Formula & Space group & Theory & Remark & Mixing energy relative to CsPbBr3 and CsPbCl3 in the Pm-3m structure [meV atom⁻¹] \\
\hline
CsPbBr2Cl & P4/mmm & PBE+D3(BJ) & doubtful: the cell and its end members may not have kept one structure & 1.989 \\